Simulation summary

Crystal, Space group, System, Functional, Result
orthorhombic Ba3Mg2Sb10Ta3, "Amm2, No. 38", -, PET-MAD-S 1.6 (machine-learned potential), lowest zone-centre optic mode frequency (negative when imaginary) -70.54 1/cm
Ge3Si3N8, P-6, -2% biaxial strain in the (0001) plane, GGA-PBE, lowest zone-centre optic mode frequency (negative when imaginary) 128.6 1/cm
hexagonal H3O9P3Sc2, "P6_3/m, No. 176", -, GGA-PBE, lowest zone-centre optic mode frequency (negative when imaginary) 79.09 1/cm
MgZn2SSe2, P3m1, on the lattice of CdZn2SSe2, GGA-PBEsol, lowest zone-centre optic mode frequency (negative when imaginary) 48.27 1/cm; ⟨ε_∞⟩ 6.167; directionally averaged long-wavelength refractive index 2.483; Δn (n_e − n_o) -0.086
In2Ga2SSe3, P3m1, "+4.5% biaxial strain in the (0001) plane, other dimensions held", PET-OMat-S+D3(BJ) (machine-learned potential), lowest zone-centre optic mode frequency (negative when imaginary) 15.91 1/cm
cubic MnPPt, "F-43m, No. 216", -, GGA-PBEsol, lowest zone-centre optic mode frequency (negative when imaginary) 218.6 1/cm
orthorhombic GeSi, "Pmma, No. 51", under uniaxial strain of -2.4% in the [001] direction, Tersoff (force field), lowest zone-centre optic mode frequency (negative when imaginary) 176.3 1/cm
trigonal Ge7Pb3Sn2, "P3m1, No. 156", -, MACE-MPA-0 (machine-learned potential), lowest zone-centre optic mode frequency (negative when imaginary) 17.18 1/cm
PbZnS2, R-3m, -, DFT-LDA, lowest zone-centre optic mode frequency (negative when imaginary) 84.92 1/cm
willemite-II silicon nitride, "I-43d, No. 220", -, GGA-PBEsol, lowest zone-centre optic mode frequency (negative when imaginary) 272.6 1/cm
rutile tin dioxide, "P4_2/mnm, No. 136", -, DFT-LDA, lowest zone-centre optic mode frequency (negative when imaginary) 94.52 1/cm
orthorhombic Ag2Ni3Ru5, "Cmmm, No. 65", -, PET-OMat-S (machine-learned potential), lowest zone-centre optic mode frequency (negative when imaginary) 63.10 1/cm
InS, P-6m2, -, PBE+D3(BJ), lowest zone-centre optic mode frequency (negative when imaginary) 21.78 1/cm
Ga2TeSe, -, sheet, r2SCAN meta-GGA, lowest zone-centre optic mode frequency (negative when imaginary) 56.85 1/cm
tetragonal tin disulfide, "P4_2/nmc, No. 137", -, PBE+D3(BJ), lowest zone-centre optic mode frequency (negative when imaginary) 40.95 1/cm
tetragonal Cd5SeTe4, "I-4, No. 82", -, PET-OMat-S+D3(BJ) (machine-learned potential), lowest zone-centre optic mode frequency (negative when imaginary) 36.76 1/cm